First-principles data

With r2SCAN meta-GGA, we obtain for the (100) surface of ullmannite-type PdSbS [P213] a r²SCAN adsorption energy of O of 1.57 eV, a ΔE_ads(CO) at the r²SCAN level of -0.36 eV and an E_ads(O) − E_ads(CO) (r²SCAN) of 1.924 eV.